First-principles data

At the DFT (LDA) level, AlCaGaS2Se2 [P21, monoclinic] (+1.6% (010) biaxial strain, out-of-plane dimension fixed) shows an energy difference ΔE with respect to the unstrained lattice of 5.043 meV per atom and a mean in-plane stress σ∥ (positive = tensile) of 2.064 GPa.